Computed values

a Ge dangling bond (backed by two Si and one Ge) with P in place of the Ge near the interface of SiO2 on relaxed Si0.25Ge0.75(001), 1.4 Å into the Si0.25Ge0.75 from interface 1 / r2SCAN (remark: one site in one model; shallow levels aren't counted) / thermodynamically stable charge state for all Fermi levels in the Si₀.₂₅Ge₀.₇₅ gap 0.00 e